At the r2SCAN+rVV10 level, elpasolite NaCs2SbCl6 (311) shows a surface energy σ of 0.3 J m⁻².